Calculated properties

Calculations on monoclinic C<sub>16</sub>H<sub>10</sub>ClN<sub>3</sub>O<sub>2</sub>Zn in No. 11 with r2SCAN+rVV10 yield a shear modulus of 10.3 GPa, a Young's modulus of 27.1 GPa, a Poisson ratio of 0.32, a density of 1.91 g/cm³, a hydrostatic bulk modulus of 18.7 GPa and a universal anisotropy index of 14.
With r²SCAN, we obtain for luzonite Ga<sub>0.75</sub>Al<sub>0.25</sub>As in No. 215 a shear modulus of 46.9 GPa, a Young's modulus of 116 GPa, a Poisson ratio of 0.24, a density of 4.88 g/cm³, a hydrostatic bulk modulus of 73.2 GPa and a universal anisotropy index of 0.45.
With r2SCAN+rVV10, we obtain for triclinic C<sub>22</sub>H<sub>24</sub>La<sub>2</sub>O<sub>16</sub> in No. 2 a shear modulus of 6.5 GPa, a Young's modulus of 17.4 GPa, a Poisson ratio of 0.35, a density of 2.07 g/cm³, a hydrostatic bulk modulus of 15.6 GPa and a universal anisotropy index of 18.
Calculations on triclinic In<sub>4</sub>O<sub>12</sub>Sn<sub>3</sub> in No. 2 with r²SCAN yield a shear modulus of 69.5 GPa, a Young's modulus of 185 GPa, a Poisson ratio of 0.33, a density of 7.23 g/cm³, a hydrostatic bulk modulus of 181 GPa and a universal anisotropy index of 0.62. Experiment gives In4O12Sn3 (rhombohedral, fluorite-related, R-3) a density of 7.3 g/cm³ (theoretical (X-ray) density).